Simulation summary

Task: estimate the transition-state theory on ωB97M-V//r²SCAN+rVV10 result for the reaction O-[C4H12NSi]* + Hf(MeCp)2Me(OMe) → O-Hf(MeCp)2(OMe)* + [C4H12NSi]Me (Hf(MeCp)2Me(OMe) = methoxo(methyl)bis(methylcyclopentadienyl)hafnium) at a full inhibitor layer of bis(dimethylamino)dimethylsilane (bound by SiMe2(NMe2)2 + H* → SiC4H12N* + C2H7N; 2.1 per nm²) on amorphous SiO2 with 4.1 OH per nm² (1.45 nm² cell, gas at 10 Pa) (remark: not checked against measurements; a higher saddle may lie on the way; an unconfirmed saddle; one patch of a glass that a learned potential made; the slab has a lower form; with estimated vibrations).
Answer: log₁₀ of the net reaction rate per surface site (s⁻¹) at 150 °C, side reactions ignored -24.0, log₁₀ of the net reaction rate per surface site (s⁻¹) at 250 °C, side reactions ignored -19.8 and log₁₀ of the net reaction rate per surface site (s⁻¹) at 350 °C, side reactions ignored -17.0

Task: estimate the transition-state theory on rev-vdW-DF2//r²SCAN+rVV10 result for the reaction Mo(cht)(CO)3 → Mo(cht)(CO)2* + CO (Mo(cht)(CO)3 = tricarbonyl(cycloheptatriene)molybdenum) at a full inhibitor layer of (dimethylamino)trimethylsilane (bound by SiMe3(NMe2) + H* → SiC3H9* + C2H7N; 2.7 per nm²) on amorphous Al₂O₃ with 7.2×10¹⁴ OH/cm² (at a gas pressure of 10 Pa, in a 1.11 nm² simulation cell) (remark: not checked against measurements; a spectator ligand has slipped on or left its metal; one patch of a glass that a learned potential made; the slab has a lower form; with estimated vibrations).
Answer: log₁₀ of the net reaction rate per surface site (s⁻¹) at 150 °C, side reactions ignored -24.7, log₁₀ of the net reaction rate per surface site (s⁻¹) at 250 °C, side reactions ignored -20.4 and log₁₀ of the net reaction rate per surface site (s⁻¹) at 350 °C, side reactions ignored -17.5

Q: What does transition-state theory on rev-vdW-DF2//r²SCAN+rVV10 give for the reaction Hf(NEtMe)4 → C12H31HfN4* + H* (by C-H scission; Hf(NEtMe)4 = tetrakis(ethylmethylamido)hafnium) at a full inhibitor layer of 3-hexyne (bound by hexyne → C6H9* + ½ H2; 3.2 per nm²), less one molecule per cell, on pristine Ru(0001) (at a gas pressure of 10 Pa, in a 1.57 nm² simulation cell) (remark: not checked against measurements; a product has no bond to the surface, and might desorb; an unconfirmed saddle; assumes that the H is carried off; with estimated vibrations)?
A: The log₁₀ of the net reaction rate per surface site (s⁻¹) at 150 °C, side reactions ignored is -10.0, the log₁₀ of the net reaction rate per surface site (s⁻¹) at 250 °C, side reactions ignored is -9.4 and the log₁₀ of the net reaction rate per surface site (s⁻¹) at 350 °C, side reactions ignored is -9.0.

Task: estimate the transition-state theory on optB88-vdW//r²SCAN+rVV10 result for the reaction Mo(NMe2)4 → Mo(NMe2)3* + NMe2* (Mo(NMe2)4 = tetrakis(dimethylamido)molybdenum) at a full inhibitor layer of butanethiol (bound by BuSH → C4H9S* + ½ H2; 5.9 per nm²), less one molecule per cell, on pristine Mo(110) (at a gas pressure of 10 Pa, in a 1.54 nm² simulation cell) (remark: not checked against measurements; from a constrained structure, not a true saddle; its electronic state is in doubt; the final products' energy is unknown; with estimated vibrations).
Answer: log₁₀ of the net reaction rate per surface site (s⁻¹) at 150 °C, side reactions ignored -68.6, log₁₀ of the net reaction rate per surface site (s⁻¹) at 250 °C, side reactions ignored -56.5 and log₁₀ of the net reaction rate per surface site (s⁻¹) at 350 °C, side reactions ignored -48.3

Task: estimate the transition-state theory on rev-vdW-DF2//r²SCAN+rVV10 result for the reaction N-[C6H12BO2]* + MoO2Cl2 → N-MoOCl2(O[C6H12BO2])* at a full inhibitor layer of pinacolborane (bound by HBpin + H* → BC6H12O2* + H2; 1.7 per nm²), less one molecule per cell, on amorphous Si₃N₄ film surface with NH₂ and NH site densities of 4.3 and 4.3 nm⁻², respectively (at a gas pressure of 10 Pa, in a 1.16 nm² simulation cell) (remark: not checked against measurements; its edge-sharing tetrahedra may be unusually reactive; one patch of a glass that a learned potential made; the product can fall back, so it assumes a further step that takes 1 s; the slab has a lower form; with estimated vibrations).
Answer: log₁₀ of the net reaction rate per surface site (s⁻¹) at 250 °C, side reactions ignored -8.9, log₁₀ of the net reaction rate per surface site (s⁻¹) at 400 °C, side reactions ignored -7.0 and log₁₀ of the net reaction rate per surface site (s⁻¹) at 550 °C, side reactions ignored -7.5

Task: estimate the transition-state theory on r²SCAN+rVV10 result for the reaction MoO2Cl2 → MoO2Cl* + Cl* at a full inhibitor layer of 1,2,4-triazole (bound by triazole → C2H2N3* + ½ H2; 5.6 per nm²), less one molecule per cell, on bare (100) face of TiN (at a gas pressure of 10 Pa, in a 1.78 nm² simulation cell) (remark: not checked against measurements; its electronic state is in doubt; the product can fall back, so it assumes a further step that takes 1 s; with estimated vibrations).
Answer: log₁₀ of the net reaction rate per surface site (s⁻¹) at 250 °C, side reactions ignored -1.5, log₁₀ of the net reaction rate per surface site (s⁻¹) at 400 °C, side reactions ignored -1.5 and log₁₀ of the net reaction rate per surface site (s⁻¹) at 550 °C, side reactions ignored -3.7

Task: estimate the transition-state theory on optB88-vdW//r²SCAN+rVV10 result for the reaction O-H* + MoO2(acac)2 → O-MoO2(acac)* + Hacac (MoO2(acac)2 = bis(acetylacetonato)dioxomolybdenum) on native oxide of molybdenum, modeled as amorphous MoO₃ with 4.1 OH per nm² (at a gas pressure of 10 Pa, in a 1.46 nm² simulation cell) (remark: r2SCAN+rVV10 missed its lab check on sticking probabilities; a structure isn't fully relaxed; from a constrained structure, not a true saddle; one patch of a glass that a learned potential made; with estimated vibrations).
Answer: log₁₀ of the net reaction rate per surface site (s⁻¹) at 150 °C, side reactions ignored -10.6, log₁₀ of the net reaction rate per surface site (s⁻¹) at 250 °C, side reactions ignored -6.5, log₁₀ of the net reaction rate per surface site (s⁻¹) at 350 °C, side reactions ignored -4.0 and log₁₀ of the net reaction rate per surface site (s⁻¹) at 450 °C, side reactions ignored -3.8

Q: What does transition-state theory on rev-vdW-DF2//r²SCAN+rVV10 give for the reaction HfCl4 → HfCl3* + Cl* at a full inhibitor layer of butanethiol (bound by BuSH → C4H9S* + ½ H2; 6.1 per nm²) on pristine Co(0001) (at a gas pressure of 10 Pa, in a 1.47 nm² simulation cell) (remark: not checked against measurements; an inhibitor lifts off the surface, over an unknown barrier; from a constrained structure, not a true saddle; includes a rearrangement of the surface; the final products' energy is unknown; with estimated vibrations)?
A: The log₁₀ of the net reaction rate per surface site (s⁻¹) at 150 °C, side reactions ignored is -28.1, the log₁₀ of the net reaction rate per surface site (s⁻¹) at 250 °C, side reactions ignored is -22.8 and the log₁₀ of the net reaction rate per surface site (s⁻¹) at 350 °C, side reactions ignored is -19.2.

Task: estimate the transition-state theory on HSE06-D3(BJ)//r²SCAN+rVV10 result for the reaction AsH3 → AsH2* + H* (opening one of the surface's Si-Si bonds) on hydrogen-terminated silicon (110) surface with one H atom on each topmost Si (at a gas pressure of 10 Pa, in a 1.25 nm² simulation cell) (remark: r2SCAN+rVV10 missed its lab check on sticking probabilities; the product can fall back, so it assumes a further step that takes 1 s; with estimated vibrations).
Answer: log₁₀ of the net reaction rate per surface site (s⁻¹) at 150 °C, side reactions ignored -20.3, log₁₀ of the net reaction rate per surface site (s⁻¹) at 250 °C, side reactions ignored -16.1, log₁₀ of the net reaction rate per surface site (s⁻¹) at 350 °C, side reactions ignored -13.4 and log₁₀ of the net reaction rate per surface site (s⁻¹) at 450 °C, side reactions ignored -12.8

Q: What does transition-state theory on rev-vdW-DF2//r²SCAN+rVV10 give for the reaction O-H* + Ru(tmm)(CO)3 → O-Ru(CO)3(tmm·H)* (Ru(tmm)(CO)3 = tricarbonyl(trimethylenemethane)ruthenium) at a full inhibitor layer of acetylacetone (enol) (bound by Hacac + OH* → C5H7O2* + H2O; 3.3 per nm²) on amorphous HfO₂ with 6.7×10¹⁴ OH/cm² (at a gas pressure of 10 Pa, in a 1.19 nm² simulation cell) (remark: not checked against measurements; a higher saddle may lie on the way; a surface atom is drawn up, over an unknown barrier; an unconfirmed saddle; one patch of a glass that a learned potential made; the product can fall back, so it assumes a further step that takes 1 s; with estimated vibrations)?
A: The log₁₀ of the net reaction rate per surface site (s⁻¹) at 150 °C, side reactions ignored is -37.4, the log₁₀ of the net reaction rate per surface site (s⁻¹) at 250 °C, side reactions ignored is -33.0 and the log₁₀ of the net reaction rate per surface site (s⁻¹) at 350 °C, side reactions ignored is -30.0.

Q: What does transition-state theory on rev-vdW-DF2//r²SCAN+rVV10 give for the reaction [C4H9S]* + MoCl5 → Cl* + [C4H9S]MoCl4 at a full inhibitor layer of butanethiol (bound by BuSH + OH* → C4H9S* + H2O; 2.7 per nm²), less one molecule per cell, on amorphous TiO₂ with 4.1×10¹⁴ OH/cm² (at a gas pressure of 10 Pa, in a 1.46 nm² simulation cell) (remark: not checked against measurements; from a constrained structure, not a true saddle; in the adsorbed product the ligand only bridges to the surface; one patch of a glass that a learned potential made; the products lie above the transition state; the separated products may be too high; with estimated vibrations)?
A: The log₁₀ of the net reaction rate per surface site (s⁻¹) at 250 °C, side reactions ignored is 4.1, the log₁₀ of the net reaction rate per surface site (s⁻¹) at 400 °C, side reactions ignored is 4.1 and the log₁₀ of the net reaction rate per surface site (s⁻¹) at 550 °C, side reactions ignored is 4.0.

Q: What does transition-state theory on r²SCAN+rVV10 give for the reaction Zr(NMe2)4 → Zr(NMe2)3* + NMe2* (Zr(NMe2)4 = tetrakis(dimethylamido)zirconium) at a full inhibitor layer of acetic acid (bound by AcOH → C2H3O2* + ½ H2; 6.7 per nm²), less one molecule per cell, on pristine Cu(111) (at a gas pressure of 10 Pa, in a 1.48 nm² simulation cell) (remark: not checked against measurements; a higher saddle may lie on the way; the inhibitors move aside, over an unknown barrier; the product can fall back, so it assumes a further step that takes 1 s; the top may be a constrained point on the way into the layer; with estimated vibrations)?
A: The log₁₀ of the net reaction rate per surface site (s⁻¹) at 150 °C, side reactions ignored is -2.5, the log₁₀ of the net reaction rate per surface site (s⁻¹) at 250 °C, side reactions ignored is -5.4 and the log₁₀ of the net reaction rate per surface site (s⁻¹) at 350 °C, side reactions ignored is -7.3.

Task: estimate the transition-state theory on optB88-vdW//r²SCAN+rVV10 result for the reaction Mo(NMe2)4 → Mo(NMe2)3* + NMe2* (Mo(NMe2)4 = tetrakis(dimethylamido)molybdenum) at a full inhibitor layer of acetic acid (bound by AcOH → C2H3O2* + ½ H2; 7.4 per nm²), less one molecule per cell, on pristine W(110) (at a gas pressure of 10 Pa, in a 1.48 nm² simulation cell) (remark: not checked against measurements; from a constrained structure, not a true saddle; the final products' energy is unknown; the inhibitors move aside, over an unknown barrier; with estimated vibrations).
Answer: log₁₀ of the net reaction rate per surface site (s⁻¹) at 150 °C, side reactions ignored -50.6, log₁₀ of the net reaction rate per surface site (s⁻¹) at 250 °C, side reactions ignored -42.1 and log₁₀ of the net reaction rate per surface site (s⁻¹) at 350 °C, side reactions ignored -36.3

Q: What does transition-state theory on HSE06-D3(BJ)//r²SCAN+rVV10 give for the reaction O-H* + MoCl5 → O-MoCl4* + HCl at a full inhibitor layer of bis(dimethylamino)dimethylsilane (bound by SiMe2(NMe2)2 + H* → SiC4H12N* + C2H7N; 2.3 per nm²), less one molecule per cell, on hydroxylated monoclinic ZrO2(-111), with 4.5 bridging OH per nm² (1.33 nm² cell, gas at 10 Pa) (remark: not checked against measurements; with estimated vibrations)?
A: The log₁₀ of the net reaction rate per surface site (s⁻¹) at 250 °C, side reactions ignored is -5.2, the log₁₀ of the net reaction rate per surface site (s⁻¹) at 400 °C, side reactions ignored is -1.0 and the log₁₀ of the net reaction rate per surface site (s⁻¹) at 550 °C, side reactions ignored is 1.7.

Task: estimate the transition-state theory on HSE06-D3(BJ)//r²SCAN+rVV10 result for the reaction O-H* + HfCl4 → O-HfCl3* + HCl at a full inhibitor layer of 3-hexyne (bound by hexyne + H* → C6H11*; 2.8 per nm²), less one molecule per cell, on Cu native-oxide surrogate, Cu₂O(100) with 5.6 bridging OH per square nanometer (at a gas pressure of 10 Pa, in a 1.43 nm² simulation cell) (remark: not checked against measurements; an unconfirmed saddle; other bonds change too; with estimated vibrations).
Answer: log₁₀ of the net reaction rate per surface site (s⁻¹) at 150 °C, side reactions ignored 4.2, log₁₀ of the net reaction rate per surface site (s⁻¹) at 250 °C, side reactions ignored 4.1 and log₁₀ of the net reaction rate per surface site (s⁻¹) at 350 °C, side reactions ignored 4.1